Crystal, Symmetry, System, Theory, ΔE_g (G₀W₀ − HSE06) [eV]
rhombohedral CH₃NH₃GeCl₃, -, -, derived from G0W0@HSE06, 1.55
MgO2, Pa-3, -, derived from G0W0@HSE06, 2.32
NaLiS, P4/nmm, -, derived from G0W0@HSE06, 1.28
triclinic Ba₅F₁₀H₂Se₃, #1, -, derived from G0W0@HSE06, 1.19
orthorhombic BrF₃K₂Pd, #26, -, derived from G0W0@HSE06, 2.25
RbTlCl4, I41/a, start: HSE06, derived from G0W0@HSE06, 1.81
K2IrTlH6, Fm-3m, start: HSE06, derived from G0W0@HSE06, 1.04
TlIO4, I41/a, -, derived from G0W0@HSE06, 1.53
Rb3AuSn2O3, P-3m1, start: HSE06, derived from G0W0@HSE06, 1.02
Cs3V2O5F4, P1, start: HSE06, derived from G0W0@HSE06, 2.06
tetragonal As₂Ca₂K₄Te, #139, start: HSE06, derived from G0W0@HSE06, 0.71
cubic AgBiCl₆Cs₂, -, -, derived from G0W0@HSE06, 0.95
K2ZnTe2, I4/mmm, start: HSE06, derived from G0W0@HSE06, 1.17
CsCaSb, P4/nmm, start: HSE06, derived from G0W0@HSE06, 0.50
rhombohedral BrF₆TeTl, #160, start: HSE06, derived from G0W0@HSE06, 1.77
orthorhombic Cl₃ITh, #24, start: HSE06, derived from G0W0@HSE06, 1.54